DFT results

[DFT-r2SCAN] trigonal AlCsO8Se2 (P-3, #147): electrons per atom (filled shells, O 2p) = 4.9, band centre from the valence band top (filled shells, O 2p) = -2.17 eV
[r²SCAN+rVV10] rutile-type CaCl2: electrons per atom (filled shells, Cl 3p) = 5.8, band centre from the valence band top (filled shells, Cl 3p) = -1.25 eV